| Compound | Case | Theory | Remark | Highest occupied energy level in the top half of the slab with respect to vacuum [eV] | Conduction band minimum of the slab's upper half relative to vacuum [eV] |
|---|---|---|---|---|---|
| β-phase Si$_3$N$_4$(0001) with 6.0 OH and 6.0 NH per nm² and 5.3 HCl per nm² adsorbed on it | 1.50 nm² slab cell | r2SCAN+rVV10 | a rebuilt layer, which a real surface needn't reach; the starting surface has a lower form | -7.13 | -1.78 |